Relaxed structures from a DFT study of these cases:
- a top Si atom (originally bonded to 4 O) carrying 1 acac (the surface has 1 H on its O atoms) on amorphous SiO2 with 1.4 free OH per nm²
- the reaction Si* + Hacac(g) → Si(acac)* + H* (on O) at a top Si atom (originally bonded to 4 O) on amorphous SiO2 with 1.4 free OH per nm²

They can include metastable forms and reference structures, such as a clean host or a free molecule. Learned potentials proposed many of the starting structures, and made any amorphous part.

A slab (C5H16O60Si29), relaxed in r2SCAN+rVV10 with the first 34 atoms held:
110
Lattice="12.0481 0 0 -0.1842 12.0409 0 0 0 30" pbc="T T F"
H 6.495 8.504 6
H 1.397 2.37 6.221
H 5.891 4.253 6.189
H 11.44 11.547 6.235
O 0.269 11.591 6.618
O 0.771 2.226 6.933
O 8.161 3.645 7.092
H 10.633 4.226 7.212
Si 6.606 3.958 7.436
Si 6.571 8.685 7.449
Si 0.771 0.764 7.654
O 7.192 10.182 7.744
H 2.94 4.14 7.884
Si 9.444 3.98 8.027
O 5.941 2.668 8.148
O 7.549 7.546 8.092
O 5.076 8.57 8.086
O 2.237 0.405 8.21
O 6.488 5.182 8.481
O 9.145 0.083 8.704
O 11.695 0.874 8.784
O 9.067 5.368 8.81
O 3.884 10.753 8.875
O 9.703 2.679 8.951
Si 7.654 6.183 8.968
Si 7.948 10.878 9.001
Si 3.326 0.06 9.346
Si 10.2 1.178 9.301
Si 4.285 9.267 9.312
O 8.806 9.659 9.647
O 2.968 8.441 9.835
O 6.863 11.426 10.101
O 5.329 9.28 10.562
O 2.308 11.819 10.685
Si 2.979 4.287 9.371
Si 5.347 2.504 9.622
O 2.95 5.872 9.629
O 4.468 1.155 9.659
O 4.359 3.717 10.007
O 1.761 3.567 10.192
O 6.692 2.589 10.493
O 7.347 6.424 10.535
Si 2.815 7.072 10.674
O 10.429 1.084 10.879
Si 9.182 9.495 11.26
O 1.389 6.894 11.46
Si 7.682 2.532 11.743
O 9.147 3.232 11.703
Si 1.342 3.304 11.743
O 4.072 7.144 11.71
O 10.661 9.999 11.676
Si 7.147 11.609 11.686
O 11.784 3.185 11.837
O 9.006 7.964 11.767
O 8.085 0.973 11.942
Si 5.049 8.438 11.945
Si 10.453 2.265 11.991
Si 7.695 7.03 11.989
O 8.1 10.381 12.082
Si 2.059 0.271 12.176
O 2.024 1.915 12.268
O 6.452 7.927 12.517
O 0.42 11.725 12.55
O 1.81 4.618 12.651
O 5.899 11.757 12.708
Si 1.162 6.127 12.883
O 6.822 3.088 12.966
O 4.303 9.423 12.958
Si 11.335 10.649 13.023
O 7.91 5.876 13.093
O 2.971 11.756 13.247
O 10.438 1.534 13.397
O 11.723 5.769 13.468
O 0.151 9.425 13.744
O 1.75 7.233 13.954
Si 3.741 10.525 13.978
O 10.207 11.243 14.007
Si 6.37 0.003 14.326
Si 9.453 0.642 14.428
Si 7.144 2.718 14.517
Si 1.334 8.706 14.569
O 7.783 11.769 14.567
H 2.437 3.272 14.671
Si 8.021 5.474 14.659
O 8.579 2.091 14.762
O 2.611 9.684 14.828
O 6.047 1.534 14.85
O 9.578 5.079 14.873
Si 11.162 5.137 14.862
O 4.961 11.099 14.919
O 11.564 3.501 15.084
O 7.104 4.215 15.182
C 0.552 2.862 15.539
O 7.612 6.78 15.524
C 1.881 3.543 15.574
H 1.779 4.625 15.606
O 10.275 0.811 15.941
C 0.506 1.544 16.001
H 0.022 6.782 16.147
O 0.729 8.379 16.073
C 11.513 0.637 16.235
O 11.79 5.846 16.159
H 1.472 1.186 16.331
H 11.279 10.579 16.33
H 2.465 3.206 16.428
H 7.308 6.637 16.421
H 1.344 8.525 16.796
C 11.629 11.408 16.951
H 0.636 11.286 17.185
H 11.037 11.378 17.869

A slab (C5H16O60Si29), relaxed in r2SCAN+rVV10 with the first 34 atoms held:
110
Lattice="12.0481 0 0 -0.1842 12.0409 0 0 0 30" pbc="T T F"
H 6.495 8.504 6
H 1.397 2.37 6.221
H 5.891 4.253 6.189
H 11.44 11.547 6.235
O 0.269 11.591 6.618
O 0.771 2.226 6.933
O 8.161 3.645 7.092
H 10.633 4.226 7.212
Si 6.606 3.958 7.436
Si 6.571 8.685 7.449
Si 0.771 0.764 7.654
O 7.192 10.182 7.744
H 2.94 4.14 7.884
Si 9.444 3.98 8.027
O 5.941 2.668 8.148
O 7.549 7.546 8.092
O 5.076 8.57 8.086
O 2.237 0.405 8.21
O 6.488 5.182 8.481
O 9.145 0.083 8.704
O 11.695 0.874 8.784
O 9.067 5.368 8.81
O 3.884 10.753 8.875
O 9.703 2.679 8.951
Si 7.654 6.183 8.968
Si 7.948 10.878 9.001
Si 3.326 0.06 9.346
Si 10.2 1.178 9.301
Si 4.285 9.267 9.312
O 8.806 9.659 9.647
O 2.968 8.441 9.835
O 6.863 11.426 10.101
O 5.329 9.28 10.562
O 2.308 11.819 10.685
Si 2.977 4.291 9.373
Si 5.346 2.505 9.621
O 2.95 5.876 9.635
O 4.469 1.155 9.658
O 4.357 3.717 10.007
O 1.756 3.58 10.196
O 6.693 2.59 10.49
O 7.329 6.436 10.529
Si 2.815 7.075 10.682
O 10.437 1.09 10.879
Si 9.185 9.498 11.261
O 1.396 6.894 11.481
Si 7.685 2.529 11.739
O 9.148 3.236 11.698
Si 1.342 3.313 11.748
O 4.078 7.148 11.712
O 10.662 9.998 11.679
Si 7.149 11.611 11.685
O 11.782 3.199 11.847
O 8.998 7.964 11.77
O 8.095 0.971 11.932
Si 5.043 8.449 11.95
Si 10.455 2.27 11.99
Si 7.685 7.034 11.979
O 8.096 10.377 12.082
Si 2.061 0.277 12.177
O 2.023 1.922 12.263
O 6.45 7.934 12.539
O 0.418 11.739 12.548
O 1.813 4.621 12.664
O 5.902 11.766 12.703
Si 1.185 6.138 12.915
O 6.825 3.077 12.964
O 4.307 9.434 12.962
Si 11.348 10.646 13.028
O 7.878 5.868 13.077
O 2.983 11.775 13.24
O 10.431 1.546 13.398
O 11.746 5.765 13.521
O 0.167 9.433 13.738
O 1.759 7.235 13.983
Si 3.726 10.532 13.984
O 10.207 11.248 13.999
Si 6.365 0.003 14.324
Si 9.453 0.642 14.426
Si 7.137 2.714 14.519
Si 7.984 5.472 14.648
Si 1.324 8.709 14.629
O 7.782 11.767 14.563
H 2.357 3.497 14.671
O 6.041 1.532 14.85
O 8.573 2.089 14.774
Si 11.113 5.098 14.844
O 2.595 9.712 14.818
O 9.535 5.036 14.86
O 4.965 11.094 14.913
O 11.561 3.495 15.096
O 7.076 4.216 15.169
H 7.262 7.522 15.2
C 0.555 2.869 15.579
C 1.856 3.594 15.639
O 7.662 6.744 15.595
H 1.714 4.658 15.831
O 10.291 0.82 15.932
C 0.516 1.557 16.036
O 0.79 8.43 16.129
C 11.523 0.631 16.238
O 11.639 5.93 16.158
H 0.368 7.564 16.238
H 11.295 10.574 16.282
H 1.477 1.204 16.386
H 2.511 3.172 16.397
H 11.042 5.899 16.912
C 11.641 11.39 16.922
H 0.645 11.251 17.157
H 11.043 11.333 17.835

A slab (C5H16O60Si29), relaxed in r2SCAN+rVV10 with the first 34 atoms held:
110
Lattice="12.0481 0 0 -0.1842 12.0409 0 0 0 30" pbc="T T F"
H 6.495 8.504 6
H 1.397 2.37 6.221
H 5.891 4.253 6.189
H 11.44 11.547 6.235
O 0.269 11.591 6.618
O 0.771 2.226 6.933
O 8.161 3.645 7.092
H 10.633 4.226 7.212
Si 6.606 3.958 7.436
Si 6.571 8.685 7.449
Si 0.771 0.764 7.654
O 7.192 10.182 7.744
H 2.94 4.14 7.884
Si 9.444 3.98 8.027
O 5.941 2.668 8.148
O 7.549 7.546 8.092
O 5.076 8.57 8.086
O 2.237 0.405 8.21
O 6.488 5.182 8.481
O 9.145 0.083 8.704
O 11.695 0.874 8.784
O 9.067 5.368 8.81
O 3.884 10.753 8.875
O 9.703 2.679 8.951
Si 7.654 6.183 8.968
Si 7.948 10.878 9.001
Si 3.326 0.06 9.346
Si 10.2 1.178 9.301
Si 4.285 9.267 9.312
O 8.806 9.659 9.647
O 2.968 8.441 9.835
O 6.863 11.426 10.101
O 5.329 9.28 10.562
O 2.308 11.819 10.685
Si 3.031 4.294 9.375
O 4.465 1.145 9.639
Si 5.362 2.468 9.624
O 3.043 5.883 9.588
O 4.411 3.705 10.02
O 1.809 3.627 10.223
O 6.69 2.367 10.542
O 7.323 6.412 10.533
Si 2.835 7.06 10.651
O 10.405 1.08 10.878
Si 9.126 9.451 11.267
O 1.395 6.881 11.376
O 9.108 3.204 11.601
O 4.076 7.127 11.701
O 10.573 10.026 11.69
Si 7.069 11.544 11.698
Si 7.697 2.451 11.771
O 11.771 3.232 11.757
Si 1.34 3.362 11.762
O 8.969 7.921 11.778
Si 10.464 2.319 11.927
Si 5.022 8.436 11.947
Si 7.646 6.991 12.009
O 8.157 0.859 12.144
O 7.989 10.292 12.075
Si 2 0.3 12.154
O 1.985 1.942 12.247
O 6.424 7.923 12.529
O 0.322 11.803 12.483
O 5.763 11.827 12.603
O 1.711 4.669 12.7
Si 1.084 6.206 12.831
O 4.239 9.434 12.915
O 6.897 2.991 13.023
Si 11.276 10.709 13.003
O 7.803 5.815 13.1
O 11.572 5.992 13.239
O 2.868 11.747 13.234
O 10.348 1.63 13.351
O 0.076 9.548 13.766
O 1.657 7.315 13.888
O 10.07 11.343 13.926
Si 9.162 0.575 13.951
Si 3.617 10.494 13.951
Si 6.025 12.017 14.256
O 7.611 11.652 14.382
H 11.807 3.173 14.452
Si 7.156 2.618 14.592
Si 1.217 8.741 14.604
O 9.598 4.963 14.715
Si 8.02 5.39 14.672
Si 10.873 5.951 14.718
O 2.526 9.677 14.81
O 5.995 1.491 14.86
O 8.565 1.867 14.862
O 4.849 11.077 14.862
O 7.152 4.107 15.224
O 10.322 7.383 15.218
C 0.118 3.113 15.48
H 0.805 2.274 15.566
H 11.011 7.944 15.645
O 7.631 6.597 15.664
H 8.303 7.289 15.719
O -0.026 5.482 15.802
C 0.753 4.389 15.893
H 4.696 5.238 15.991
O 0.545 8.431 16.041
H 11.277 2.923 16.088
H 2.578 3.535 16.346
C 2.027 4.466 16.342
H 1.033 7.727 16.545
C 2.758 5.644 16.781
C 4.238 5.451 16.961
O 2.257 6.746 17.003
H 4.692 6.347 17.377
H 4.447 4.588 17.596
